| Crystal | Space group | System | Theory | Remark | Result |
|---|---|---|---|---|---|
| CoNiSi4 | R-3m, No. 166 | - | vdW-DF-C09 | - | DOS within ~0.2 eV of E_F 0.181 states/eV per atom |
| Ru2CoAl3 | Cmmm | - | DFT-PBE | - | DOS within ~0.2 eV of E_F 0.736 states/eV per atom |
| TaWGe2Si2 | Amm2, No. 38 | (010) surface, d_slab = 4.6 Å | DFT (LDA) | - | DOS within ~0.2 eV of E_F 0.852 states/eV per atom |
| Ru3Ga | P63/mmc | (0001) surface, 8.7 Å film | DFT (LDA) | - | DOS within ~0.2 eV of E_F 1.417 states/eV per atom; largest single-site spin moment (m_max) 0.000 μ_B |
| Au3Cu | Pm-3m, No. 221 | (111) surface, d_slab = 11.5 Å | WC | doubtful | DOS within ~0.2 eV of E_F 0.420 states/eV per atom |
| LiAuAsCl | Pmmn, No. 59 | (010) surface, d_slab = 14.3 Å | DFT-PBEsol | - | DOS within ~0.2 eV of E_F 0.159 states/eV per atom |
| TiMo6 | C2/m | (110) surface, 8.6 Å film | DFT (LDA) | - | DOS within ~0.2 eV of E_F 0.905 states/eV per atom |
| C40 niobium disilicide | - | (0001) surface, d_slab = 8.8 Å | DFT (r2SCAN) | - | DOS within ~0.2 eV of E_F 0.732 states/eV per atom |
| Zr2SiGe | P2_1/m, No. 11 | - | DFT-PBEsol | - | DOS within ~0.2 eV of E_F 0.260 states/eV per atom |
| NiSi | Pmmn | (100) surface, 13.3 Å film | r2SCAN+rVV10 | - | DOS within ~0.2 eV of E_F 0.296 states/eV per atom |
| GeSi2C2Sn | P3m1, No. 156 | - | DFT-PBE | - | DOS within ~0.2 eV of E_F 0.129 states/eV per atom |
| bcc elemental potassium | - | (111) surface, d_slab = 7.6 Å | RPBE | - | DOS within ~0.2 eV of E_F 0.875 states/eV per atom |
| AgCuIn4 | I422, No. 97 | (100) surface, d_slab = 10.2 Å | AM05 | - | DOS within ~0.2 eV of E_F 0.443 states/eV per atom |
| titanium monosilicide | - | slab model of the (001) surface, thickness ~10 Å, Cu replacing the outermost Si atoms | DFT-PBE | - | DOS within ~0.2 eV of E_F 0.874 states/eV per atom; near-E_F spin polarization 10.70 %; largest single-site spin moment (m_max) 0.310 μ_B |
| HfNbC2 | R-3m, No. 166 | - | DFT-PBE | - | DOS within ~0.2 eV of E_F 0.327 states/eV per atom; Fermi velocity averaged over the Fermi surface 6.261 10⁵ m/s |
| VCoAg | Imm2 | (100) surface, 7.4 Å film | DFT (LDA) | doubtful | DOS within ~0.2 eV of E_F 1.129 states/eV per atom |